{"formula": "α-cristobalite SiO2(101) surface with 4.9 single silanol groups per nm²", "case": "band of the O-H stretch of OH bonded to Zr (the highest in wavenumber of 3 such; one mode per cell) at the reacting site before the step Zr-O-H* + Hf(NMe2)4 → Zr-O-Hf(NMe2)3* + HNMe2 (earlier: ZrCl4 binds at O-H and loses Cl as HCl, then H2O replaces the grafted group's Cl with OH, releasing HCl (three times)), simulation cell of 1.6 nm²", "xc": "DFT-PBEsol", "remark": "not checked against measurements", "IR intensity per cell with the field normal to the surface [km/mol]": 140}
{"formula": "amorphous InGaZnO4 with 6.9 OH per nm²", "case": "band of the Al-Cl stretch of Cl bonded to Al (one mode per cell) at the reacting site after the step O-AlCl2* + H2O → O-AlCl(OH)* + HCl (earlier: AlCl3 monomer binds at O-H and loses Cl as HCl), 1.2 nm² cell", "xc": "r2SCAN+rVV10", "remark": "not checked against measurements; one small patch, and a learned potential made the glass; noisy force constants; the product may have lower forms", "IR intensity per cell with the field normal to the surface [km/mol]": 15}
{"formula": "hydroxylated monoclinic HfO2(001) (bridging OH density 7.6 nm⁻²)", "case": "band of the skeletal bend at Si bonded to three C and O (mixed with the rock of CH3 bonded to Si; one mode per cell) at the reacting site after the step O-H* + SiMe3(NMe2) → O-SiMe3* + HNMe2, simulation cell of 1.1 nm²", "xc": "DFT-PBEsol", "remark": "not checked against measurements; the product may have lower forms; less sure, as it couples to atoms that were held", "IR intensity per cell with the field normal to the surface [km/mol]": 1.1}
{"formula": "bare Ru(0001)", "case": "band of the in-plane vibration of H bonded to three Ru (the higher in wavenumber of 2 such; one mode per cell) at the reacting site after the step OMe* → H2C=O* + H* (earlier: OMe is adsorbed alone), 1.0 nm² cell", "xc": "DFT-PBEsol", "remark": "not checked against measurements; the product may have lower forms", "IR intensity per cell with the field normal to the surface [km/mol]": 0.2}